DFT results

Calculations on Mg_{Ru} in RuAl (ruthenium monoaluminide) [Pm-3m] with DFT-r2SCAN yield a defect relaxation volume (216-site supercell) of 5.7 Å³, a minimum interatomic distance between the defect atom and Al of 2.73 Å and a net atomic charge of the Mg defect atom from Bader analysis of 1.57 e.
Calculations on the gas-phase reaction RhCp(cod) → RhCp + cod (cod: 1,5-cyclooctadiene) with CCSD(T)//PBE0-D3(BJ) (remark: not checked against measurements) yield a bond dissociation enthalpy, ΔH_298 of 387.7 kJ/mol.